Simulation summary

Q: What does N12 give for AlIrNiTa [R3m, no. 160]?
A: The volume is 14 Å³/atom.

Q: What does PET-MAD-S 1.6 (machine-learned potential) give for LaYPtGe [Amm2]?
A: The lowest q = 0 optical phonon frequency ν_opt (minus sign if imaginary) is 59.10 1/cm.